Calculated properties

a c-HfO$_{2}$ (110) slab in vacuum (Fm-3m, 7 cation layers) (pristine surface, fixed symmetry) was studied in r2SCAN+rVV10 (remark: not checked against measurements; keeps its phase only while its symmetry is held), where its surface energy (mean of both faces) equals 1.93 J/m2, its energy relative to the bulk monoclinic (P21/c) phase equals 821.4 meV per cation, its energy above the lowest structure found for this film equals 75 meV per cation and its magnitude of the difference between its faces' vacuum levels equals 0.00 eV.
A (201) slab of PtSi in Pnma, no. 62 (outer planes as cut: Si/Si/Pt/PtSi at depths of 0.0/0.3/0.6/0.9 Å, axes: 5.7 × 3.6 × 6.0 Å) was studied in optB88-vdW//rev-vdW-DF2 (remark: not checked against measurements), where its surface energy (at mid-range chemical potentials) equals 1.59 J/m2.